hybrid DFT (HSE06) run on Si dangling bond (backed by two Si and one Ge) with added F near the interface of HfO2/SiO2 on Si0.75Ge0.25(001) strained to Si, 0.5 Å into the Si₀.₇₅Ge₀.₂₅ from interface 1, its upper (001) face against SiO₂ (remark: one site in one model; the site was built around H, so may be tight; a lower structure may be missing; not checked against measurements) finished: binding energy (positive if bound) relative to interstitial F 6.5 Å into the Si0.75Ge0.25 (Fermi level at the VBM of Si0.75Ge0.25) = 2.64 eV, binding energy (positive if bound) relative to interstitial F 6.5 Å into the Si0.75Ge0.25 (Fermi level at mid-gap of Si0.75Ge0.25) = 3.09 eV, binding energy (positive if bound) relative to interstitial F 6.5 Å into the Si0.75Ge0.25 (Fermi level at the CBM of Si0.75Ge0.25) = 2.64 eV